According to HSE06, C interstitial near the interface of SiO₂ on both c-plane faces of 4H-SiC (model no. 3) (0.6 Å into the amorphous SiO2 from interface 2, the C face, (000-1), of 4H-SiC against SiO2, bonded to 1 C + 1 O at charge +2, bonded to 1 C + 1 H + 1 O + 1 Si at charge -2, Fermi level at the VBM of 4H-SiC, against graphite) (remark: one site in one model; includes a wider rearrangement of the stack; not checked against measurements) has a defect formation energy in charge state +2 of 0.57 eV, a defect formation energy in charge state +1 of 1.55 eV and a defect formation energy in charge state 0 of 1.87 eV. At the r2SCAN+rVV10//rev-vdW-DF2 level, Hf(NH3)Cp2Cl2 adsorbed on Hf/N-terminated HfN(100) (remark: the same calculation in rev-vdW-DF2 missed its lab check; some starts fell apart, so it may be short-lived) shows a reaction energy of formation from solid hafnium and the gases CH₄, HCl, NH₃ and H₂ of 5.27 eV. According to optB88-vdW//rev-vdW-DF2, atomic H adsorbed on Al-terminated θ-CuAl2(001) precovered with 10.9 H per nm² (1.83 nm² surface supercell) (remark: the same calculation in rev-vdW-DF2 missed its lab check on clean surfaces) has a formation energy E_f with respect to gaseous H₂ of 0.04 eV. At the RPBE//rev-vdW-DF2 level, CHOH adsorbed on Rh(211) precovered with 1.7 (Cp) per nm² (1.78 nm² cell) (remark: the same calculation in rev-vdW-DF2 missed its lab check on clean surfaces; the search may have missed a lower arrangement of the layer) shows a formation energy relative to CH₄(g), H₂O(g) and H₂(g) of 1.41 eV. At the r²SCAN level, interstitial O near the a-HfO₂/a-In₂O₃ interface (2.4 Å into the amorphous HfO2 from interface 1, bonded to 1 Hf + 2 O at charge +2, bonded to 2 Hf + 2 In at charge -2, Fermi level at the VBM of amorphous In2O3, against O2 molecules) (remark: one site in one model; the defect moves or rebonds away from this site; not checked against measurements) shows a defect formation energy in charge state +1 of 0.31 eV, a defect formation energy in charge state 0 of 0.46 eV, a defect formation energy in charge state -1 of 1.44 eV and a defect formation energy in charge state -2 of 1.84 eV. At the r²SCAN level, vacant O site near the boundary between non-crystalline La₂O₃ and non-crystalline HfO₂ (depth 4.9 Å from interface 1 into amorphous La₂O₃, site bonded to 4 La, E_F at VBM(a-La₂O₃), relative to gas-phase O₂ molecules) (remark: one site in one model; not checked against measurements) shows a defect formation energy in charge state -1 of 9.60 eV and a defect formation energy in charge state -2 of 13.42 eV. According to HSE06, interstitial O near the a-HfO₂/a-In₃GaZn₂O₈ interface (0.3 Å into the amorphous In3GaZn2O8 from interface 2, bonded to 1 Hf + 1 In + 1 O at charge 0, bonded to 2 Hf + 1 In at charge -2, Fermi level at the VBM of amorphous In3GaZn2O8, against O2 molecules) (remark: one site in one model; not converged with the cell's size; its depth differs with its charge; not checked against measurements) has a defect formation energy in charge state -1 of 3.68 eV. At the HISS level, C at an interstitial site near the interface between (0001)-oriented 4H-SiC and its Al₂O₃ overlayer (5.4 Å into the 4H-SiC from interface 2, the C face, (000-1), of 4H-SiC against Al2O3, bonded to 1 C + 2 Si at charge +2, bonded to 4 Si at charge -2, Fermi level at the VBM of 4H-SiC, against graphite) (remark: one site in one model; the defect moves or rebonds away from this site; its depth differs with its charge; not checked against measurements) shows a defect formation energy in charge state -2 of 12.48 eV. According to rev-vdW-DF2, SiI₃ on (010)-oriented NiSi with a mixed Ni/Si terminating layer (crystal axes chosen so that b < a < c) (remark: this method missed its lab check; an adsorbate has partly split; some starts fell apart, so it may be short-lived) has a formation energy relative to HI(g), SiH₄(g) and H₂(g) of -4.08 eV. According to RPBE//rev-vdW-DF2, CHCCH/RuAl(110) with mixed Al/Ru termination (remark: the same calculation in rev-vdW-DF2 missed its lab check) has a reaction energy of formation from gaseous CH₄ and gaseous H₂ of 4.59 eV. According to r2SCAN+rVV10//rev-vdW-DF2, Ti(CH3)Cl2 adsorbed on N/Ti-terminated TiN(100) (remark: the same calculation in rev-vdW-DF2 missed its lab check) has a formation energy ΔE_f with respect to solid titanium and gaseous CH₄, HCl and H₂ of -4.22 eV. According to r²SCAN, interstitial H near the interfaces of the HfO₂/SiO₂ stack on Si(001) (1.4 Å into the amorphous SiO2 from interface 1, the upper (001) face of Si against SiO2, bonded to 2 Si at charge +1, bonded to 1 Si at charge -1, Fermi level at the VBM of Si, against H2 molecules) (remark: one site in one model; its depth differs with its charge; not checked against measurements) has a defect formation energy in charge state +1 of 0.73 eV. According to optB88-vdW//rev-vdW-DF2, Al(C2H5)(CH3) adsorbed on Al-terminated D023-ZrAl3(110) (remark: the same calculation in rev-vdW-DF2 missed its lab check; some starts fell apart, so it may be short-lived) has an E_f [reference phases: Al(s), CH₄(g), H₂(g)] of 1.16 eV. According to r2SCAN+rVV10//rev-vdW-DF2, SiH3SiH2 adsorbed on Ru/Si-terminated CsCl-type RuSi(110) precovered with 2.1 tmm per nm² (0.97 nm² cell, tmm: trimethylenemethane) (remark: the same calculation in rev-vdW-DF2 missed its lab check on clean surfaces; a bond is so stretched that an adsorbate may be little more than its pieces) has a reaction energy of formation from gaseous SiH₄ and gaseous H₂ of -2.55 eV. According to r²SCAN, N_O near the SiO₂/GaN polar-face interfaces (2.3 Å into the amorphous SiO2 from interface 1, the Ga face, (0001), of GaN against SiO2, at a site bonded to 2 Si, Fermi level at the VBM of GaN, against N2 molecules and O2 molecules) (remark: one site in one model; not checked against measurements) has a defect formation energy in charge state +1 of 5.38 eV, a defect formation energy in charge state 0 of 5.17 eV and a defect formation energy in charge state -1 of 6.50 eV. According to RPBE//rev-vdW-DF2, H* on Si-terminated CoSi₂(111) with CH₃* preadsorbed at a coverage of 5.4 nm⁻² (1.12 nm² surface supercell) (remark: the same calculation in rev-vdW-DF2 missed its lab check on clean surfaces; the surface itself rearranges) has a formation energy E_f with respect to gaseous H₂ of -0.49 eV and a change in adsorbate binding energy from the clean surface (positive = weakened, negative = strengthened) of -0.22 eV.